DFT results

formula & space group & system & method & remark & formation energy [eV] \\
\hline
ordered Cs$_{2}$S$_{0.5}$Se$_{0.5}$ & R$\bar{3}$m & neutral Cs-site vacancy (VCs) (10-fold site), pure-element reservoirs, 24-atom supercell & HSE06 & doubtful: it includes the strain energy of another functional's geometry & 2.72 \\
InGa$_{3}$N$_{2}$As$_{2}$ & Pm & neutral Ga-site vacancy (VGa) (site 1 of 3), pure-element reservoirs, 32-atom supercell & LDA & doubtful: it includes the strain energy of another functional's geometry & 1.90 \\
Nb$_{2}$BGe & P6$_{3}$/mmc & neutral Ge-on-B antisite defect (GeB), pure-element reservoirs, 32-atom supercell & r2SCAN & doubtful & 2.49 \\
NbCoTe$_{2}$ & P3m1 & neutral Te-site vacancy (VTe) (4-fold site), pure-element reservoirs, 36-atom supercell & HSE06 & doubtful: it includes the strain energy of another functional's geometry & 2.58 \\
V2TiMoS8 & Pmm2 & neutral S vacancy (next to 2 Ti and 1 V), 24-atom cell, from the pure elements & r2SCAN+D3(BJ) & - & 1.70 \\
Pd$_{15}$CuIn$_{4}$ & P4/mmm & neutral In-site vacancy (VIn) (site 2 of 2), pure-element reservoirs, 40-atom supercell & PBEsol & - & 3.58 \\
LaRu2SiAs & I4mm & neutral Si vacancy, 25-atom cell, from the pure elements & r2SCAN+SOC & doubtful: it includes the strain energy of another functional's geometry & 4.37 \\
Hf$_{3}$TiVN$_{5}$ & R3m & neutral Hf-site vacancy (v$_{Hf}$) (site 2 of 3), pure-element reservoirs, 40-atom supercell & r2SCAN & doubtful & 0.99 \\
RhAl$_{6}$Ge$_{2}$ & P31m & neutral Ge-site vacancy (VGe), pure-element reservoirs, 54-atom supercell & OFR2 & doubtful: it includes the strain energy of another functional's geometry & 1.11 \\
In$_{3}$Ga$_{3}$As$_{4}$Sb$_{2}$ & Pmm2 & neutral Sb-on-Ga antisite defect (SbGa) (site 1 of 3), pure-element reservoirs, 24-atom supercell & N12 & doubtful: it includes the strain energy of another functional's geometry & 1.58 \\
Ir$_{2}$AuZn$_{3}$ & Cmmm & neutral Ir-site vacancy (VIr), pure-element reservoirs, 24-atom supercell & PBEsol & - & 0.58 \\
Hf$_{8}$C$_{5}$N$_{3}$ & R$\bar{3}$m & neutral C-site vacancy (VC) (site 2 of 3), pure-element reservoirs, 32-atom supercell & LDA & doubtful: it includes the strain energy of another functional's geometry & 1.98 \\
Zr$_{5}$AlSb$_{3}$ & P6$_{3}$/mcm & neutral Sb-on-Al antisite defect (SbAl), pure-element reservoirs, 36-atom supercell & PET-OMat-S (machine-learned potential) & - & 0.00 \\
In$_{5}$Al$_{3}$As$_{4}$Sb$_{4}$ & R3m & neutral Al-on-In antisite defect (AlIn) (site 3 of 5), pure-element reservoirs, 64-atom supercell & HSE06 & doubtful: it includes the strain energy of another functional's geometry & -0.22 \\
BaAg$_{6}$P$_{2}$ & P4/mmm & neutral Ag-site vacancy (VAg) (14-fold site), pure-element reservoirs, 36-atom supercell & r2SCAN+SOC & doubtful: it includes the strain energy of another functional's geometry & 0.92 \\
ordered FrCl$_{0.25}$Br$_{0.75}$ & Pm$\bar{3}$m & neutral Br-site vacancy (VBr), pure-element reservoirs, 32-atom supercell & HSE06 & doubtful: it includes the strain energy of another functional's geometry & 4.10 \\